DFT results

| compound | system | functional | remark | stable charge state across the a-InGaZnO4 band gap [e] |
|---|---|---|---|---|
| near-interface C_O plus H in an a-Al2O3/a-InGaZnO4 stack | 2.8 angstroms inside the InGaZnO4 (amorphous) from interface 1 | r2SCAN meta-GGA | one site in one model; shallow levels aren't counted; the passivant doesn't stay bonded at the defect; includes a wider rearrangement of the stack; its depth differs with its charge | 7 |